Computed values

1. ScTi₃ (space group P6₃/mmc), lutetium replacing scandium, 1 of 6 replaced: SevenNet-l3i5 (machine-learned potential) substitution energy E_sub 0.11 eV
2. (110)-oriented Mn₅FeCo₄ surface (space group P4/mmm), 7.9 Å slab: optPBE-vdW (remark: doubtful: it includes the strain energy of another functional's geometry) surface formation energy 2.83 J/m²
3. Rb2Mn3Se4 (space group Ibam), neutral Rb interstitial, 36-atom cell: optB88-vdW (remark: not the ground state) total spin magnetic moment of the cell 59 μ_B, largest atomic spin magnetic moment 4.487 μ_B
4. (101̄0)-oriented potassium azide surface (space group R3̄m), 10.7 Å slab: HSE06 calculated band gap E_g 2.85 eV
5. Ga5N2P2Sb (space group Cm), neutral Ga vacancy (site 3 of 5), 30-atom cell: PBEsol maximum atomic displacement in the host lattice 0.373 Å
6. Ag₂SiSTe₂ (space group Cmc2₁): r2SCAN+D3(BJ) m_e* 0.18 m₀
7. Ni₄Cu₂Ag₂InSn₃ (space group Imm2): r2SCAN near-Fermi-level density of states (DOS, window half-width ≈ 0.4 eV) 0.475 states/eV per atom, ΔE_mix vs. Amm2 Ni₂CuAgIn₂ and Amm2 Ni₂CuAgSn₂ -11.29 meV/atom
8. Sr₂CaInN (space group P4/mmm), hafnium replacing strontium, 1 of 12 replaced: PBEsol near-Fermi-level density of states (DOS, window half-width ≈ 0.4 eV) 0.721 states/eV per atom
9. 3R beta-CuCNS (space group R3m), cobalt replacing copper, 25% Co substitution: PBEsol+DMFT largest paramagnetic-state d-shell local moment at long times 1.849 μ_B, maximum instantaneous local moment of a d shell 1.957 μ_B
10. Ag₂Te₂S (space group C2/m): HSE06 calculated band gap E_g 0.00 eV
11. VTeSe₄ (space group C2/m), polonium replacing tellurium, 1 of 6 replaced: r2SCAN+D3(BJ) substitution energy E_sub -0.02 eV
12. SnGe5 (space group P-3m1), neutral Sn vacancy, 36-atom cell: r2SCAN near-Fermi-level density of states (DOS, window half-width ≈ 0.4 eV) 0.168 states/eV per atom
13. Cs₂SrPb₂Se₄ (space group C2/m), neutral selenium antisite on the lead site, 27 atoms per supercell, pure elements as reference: r2SCAN ΔE_f 1.53 eV
14. (112̄0)-oriented YNbN₂ surface (space group P6₃/mmc), 6.3 Å slab: LDA workfunction 2.57 eV
15. TaWMo2Se8 (space group Cm), Nb substituting for Mo (site 1 of 2), 1 in 4: rVV10 near-Fermi-level density of states (DOS, window half-width ≈ 0.4 eV) 0.508 states/eV per atom
16. Hf6Sn2Ge (space group P-62m): WC near-Fermi-level density of states (DOS, window half-width ≈ 0.4 eV) 0.461 states/eV per atom